Compound	System	Method	Remark	Adsorption energy of the unreacted molecule (negative = exothermic) [eV]
bare bixbyite In₂O₃(111) surface	ligand transfer O* + POCl3 → O-POCl2* + Cl*, which hands Cl to a top In atom (originally bonded to 5 O), 1.78 nm² cell	HSE06-D3(BJ)//r2SCAN+rVV10	not checked against measurements	-1.28